Calculated properties

crystal, symmetry, method, remark, result
CaAuMnSi2, I-4m2, N12, -, total magnetic moment per atom 0.52 μ_B/atom
AuInS2, P42/m, PBEsol, without LO-TO splitting, top zone-centre optical mode 341 cm⁻¹